* Ti₂N (dititanium nitride) in P4₂/mnm, one I atom captured by the N monovacancy, I next to 8 Ti and 3 N, host Ti displaced off the lattice sites: DFT (r2SCAN) smallest ħω of the three localized I modes in a rigid host lattice 19 meV, second-lowest of the three local vibrational mode energies of I (host atoms fixed) 25 meV, highest vibrational mode energy ħω of I (host atoms fixed) 31 meV
* RuAl (ruthenium aluminide) in Pm3̄m, Iᵢ, another low site, I takes a site of Al and pushes that atom out, I next to 7 Ru and 5 Al, host Al/Ru displaced off the lattice sites, 0.13 Å from the nearest ideal Al site: DFT (r2SCAN) smallest ħω of the three localized I modes in a rigid host lattice 24 meV, second-lowest of the three local vibrational mode energies of I (host atoms fixed) 25 meV, highest vibrational mode energy ħω of I (host atoms fixed) 26 meV